formula & case & functional & remark & result \\
\hline
thermal ALD of RhSi on Si-terminated MnP-type RhSi(011) (axes b < a < c) from Rh(acac)(CO)2, then SiH4 & doses: 10 Pa for 2 s then 100 Pa for 10 s, with 5 s purges, acac: acetylacetonate & a mean-field microkinetic model on rev-vdW-DF2 (worse than guessing on published processes) & this model missed its lab check; growth from the precursor alone may be false; the precursor already loosens a ligand as it lands; the model has no sink for the precursor's carbon, so any that stays limits growth; saturation is unsure, as dense layers rebuild the surface; self-limited growth, with solid SiO2 favoured; the cycles swing, perhaps falsely, and their mean is taken & net Rh loading per cycle at T = 400 °C 2.9 atoms/nm²; net Si loading per cycle at T = 400 °C 3.9 atoms/nm² \\
thermal rhodium ALD on Rh(111) with CpRh(ethylene)2 pulsed first and O$_3$ second & doses: 10 Pa for 2 s then 100 Pa for 10 s, with 5 s purges & a mean-field microkinetic model on optB88-vdW//rev-vdW-DF2 (worse than guessing on published processes) & this model missed its lab check; depends on steps whose barriers are unknown; the model has no sink for the precursor's carbon, so any that stays limits growth; self-limited growth & net Rh loading per cycle at T = 200 °C 2.8 atoms/nm²; net Rh loading per cycle at T = 300 °C 3.1 atoms/nm²; net Rh loading per cycle at T = 400 °C 3.7 atoms/nm² \\